compound  system  functional  remark  defect-induced band shift in cation layer 1 with respect to the Fermi level [eV]  defect-induced band shift in cation layer 2 with respect to the Fermi level [eV]  defect-induced band shift in cation layer 3 with respect to the Fermi level [eV]  defect-induced band shift in cation layer 4 with respect to the Fermi level [eV]  defect-induced band shift in cation layer 5 with respect to the Fermi level [eV]  defect-induced band shift in cation layer 6 with respect to the Fermi level [eV]
a shorted capacitor of polar (Pca21) Hf0.5Zr0.5O2 (001) between Ti-ended TiN(111) electrodes  8 cation planes thick, ordered alloy, rock-salt TiN strained to fit the film, abrupt single-domain model, polarization counted from cubic fluorite, polarized from bottom to top, with one O vacancy between cation planes 5 and 6 from the bottom, on a site that is threefold in the bulk, one per 79 Å², neutral cell, planes counted from the interface that the polarization points away from  r2SCAN+rVV10  not checked against measurements; the film became distorted at an interface  0.00  0.00  0.00  0.00  -0.01  0.03